DFT results

Within HSE06+D3, NbO56Se7Te16 (space group Cm) is found to have a cell volume per atom of 15 Å³/atom. Within HSE06, MgNd2O6Sn (space group P2_1/c) is found to have a formation energy from the elements of -2.9 eV per atom. Within r²SCAN, Cu12Ga3Ge (space group Pmm2) is found to have a cell volume per atom of 12 Å³/atom. Hf2Al3C4 (space group P63/mmc) was studied in LDA, where its cell volume per atom equals 11 Å³/atom. A (2 1 0)-oriented surface of Ni16Si7Zr6 (space group Fm-3m) (without spin polarization) was studied in r²SCAN, where its surface formation energy equals 2.5 J/m². Within r2SCAN+U, Ti7VF24 (space group P-1) is found to have a magnetic moment of 0.3 μB per atom. Within HSE06, Cu6MoO8 (space group Pm-3) is found to have a calculated minimum vertical gap between the valence and conduction bands of 2.76 eV. Within r²SCAN, NiSiSr2 (space group R3m) is found to have a cell volume per atom of 31 Å³/atom.